{"formula": "TiN (titanium mononitride)", "sg": "Fm-3m", "case": "Fe replacing N, element-rich limits at μi = μi(pure element) or where a vacancy formation energy reaches zero, other compounds neglected", "xc": "optB86b-vdW on r2SCAN geometries", "remark": "not checked against measurements", "Fe impurity formation energy in the Ti-rich limit, referenced to bulk Fe [eV]": 3.57, "Fe impurity formation energy in the N-rich limit, referenced to bulk Fe [eV]": 6.09}
{"formula": "slab model of the orthorhombic Pca21 HfO2 (001) surface (free-standing, 3 cation layers)", "case": "c as polar axis, F⁻ bound to the positive polar surface and F on O sites of the negative one, areal density 1 per 26 Å² each", "xc": "r2SCAN+rVV10", "remark": "not checked against measurements", "average net cation charge from Bader analysis in cation layer 1, counted from the face with positive bound charge [e]": 2.63, "average net cation charge from Bader analysis in cation layer 2, counted from the face with positive bound charge [e]": 2.66, "average net cation charge from Bader analysis in cation layer 3, counted from the face with positive bound charge [e]": 2.64}
{"formula": "(10-10) surface of fluorinated wurtzite-type ZnO, 11.9 F atoms/nm²", "case": "reaction Zn* + F* + HBr(g) → ZnBr* + HF(g) at a top Zn atom (originally bonded to 4 F and 1 O), surface unit cell of 1.34 nm²", "xc": "r2SCAN+rVV10", "remark": "not checked against measurements; the surface is metastable, as it has a lower form", "reaction energy of the ligand's uptake [eV]": -0.77}
{"formula": "CH2CNCH adsorbed on Ir(111)", "xc": "rev-vdW-DF2", "shortest adsorbate-to-substrate C–Ir bond distance [Å]": 2.00, "C–H bond distance in the adsorbate [Å]": 1.10, "longest intra-adsorbate C-N bond length [Å]": 1.38, "r(C–C) within the adsorbate [Å]": 1.49}
{"formula": "Be and Ge co-doped wurtzite AlN (4.17% and 4.17% of cation sites, respectively)", "case": "fully relaxed, single Al44Be2Ge2N48 SQS, single domain", "xc": "HSE06", "remark": "not checked against measurements", "elastic tensor component C11 [GPa]": 404, "elastic tensor component C12 [GPa]": 139, "elastic tensor component C13 [GPa]": 108, "elastic tensor component C33 [GPa]": 382, "elastic tensor component C44 [GPa]": 122}
{"formula": "cleavage of HBr* to Br* + H* on Mo(110) with a preadsorbed N adlayer of areal density 8.0 nm⁻²", "case": "1.12 nm² surface supercell", "xc": "harmonic transition-state theory on rev-vdW-DF2", "remark": "this method missed its lab check on clean surfaces' barriers; the layer rearranges into a higher form than its reference, and a lower one may exist; the barrier may be far too high, as the top wasn't joined to the reactant; any barrier to entering the layer is left out; no saddle, as the path falls straight to the products", "log10 of the reactive sticking coefficient at 300 °C, neglecting site blocking by the layer": -3.1}
{"formula": "insertion ZnCl2(g) + SiH2(g) → Zn(SiH2Cl)Cl(g)", "xc": "ωB97M-V//ωB97X-D3(BJ)", "enthalpy of reaction at 298 K [kJ/mol]": -220.4, "reaction free energy ΔG at 100 °C and 1 bar [kJ/mol]": -170.7, "reaction free energy ΔG at 200 °C and 1 bar [kJ/mol]": -157.0, "reaction free energy ΔG at 300 °C and 1 bar [kJ/mol]": -143.3, "reaction free energy ΔG at 400 °C and 1 bar [kJ/mol]": -129.6}
{"formula": "bare (0001)-oriented ruthenium surface", "case": "ordered monolayer of the phosphonic acid C12H27O3P (R-PO(OH)2 → RPO3* + H2, R = dodecyl), coverage 3.17 molecules nm⁻², 1 per surface cell", "xc": "BEEF-vdW on rev-vdW-DF2 geometries", "remark": "this kind of calculation missed its lab check; such changes were mostly too negative", "coating-induced work function change [eV]": -0.77}
{"formula": "amorphous SiO2 bearing 2.1 O-bound trimethylsilyl (TMS) groups and 2.1 OH per square nanometer", "case": "band of the antisymmetric Si-O stretch of O bonded to two Si (the 3rd highest in wavenumber of 3 such; one mode per cell), 1.5 nm² supercell", "xc": "PBEsol", "remark": "not checked against measurements; one small patch, and a learned potential made the glass; rough, from few k-points", "IIR per cell (in-plane, x + y) [km/mol]": 280}
{"formula": "a-InGaZnO4 at a low density of 5.24 g/cm³", "case": "O atom (bonded to 1 In, 1 Ga and 2 Zn at 1.80 to 2.34 Å), quenched sample no. 5, free of defects", "xc": "r2SCAN with semicore states", "remark": "such values missed their lab check; a learned potential made the glass; the sign means little, as η is near 1", "nuclear quadrupole coupling constant C_Q of ¹⁷O [MHz]": 3.41}
{"formula": "breaking of the Si-N bond by HF2⁻(aq) in SiN_x modeled as the cluster Si(NH2)2(OH)-N(SiH3)2", "case": "3 extra explicit H2O, [etchant] = 1 M, associative pathway", "xc": "ωB97M-V/SMD//B3LYP-D4", "remark": "this method missed its lab check", "Eel(reactant complex) − Eel(separated reactants) [kJ/mol]": -57.7, "Eel(TS1, Si-F formation) − Eel(separated reactants) [kJ/mol]": -36.4, "electronic energy ΔE of the first intermediate (an adduct) with the separated reactants as zero [kJ/mol]": -95.9, "electronic energy change from the isolated reactants to transition state 2 (2 transfers of hydrogen) [kJ/mol]": -31.6, "Eel(INT2, adduct) − Eel(separated reactants) [kJ/mol]": -36.0, "third-step (H transfer) transition-state electronic energy relative to the reactants at infinite separation [kJ/mol]": -20.9}
{"formula": "formation of EtCp_ads and H_ads from EtCpH_ads on the Rh(211) slab", "case": "EtCpH: 1-ethylcyclopentadiene", "xc": "rev-vdW-DF2", "TS C···H distance (bond cleavage) [Å]": 1.55, "magnitude of the TS imaginary frequency with the slab atoms held fixed [cm-1]": 824, "net QTAIM charge on the adsorbate in the transition state [e]": -0.09, "zero-point energy contribution to the forward activation barrier [eV]": -0.13}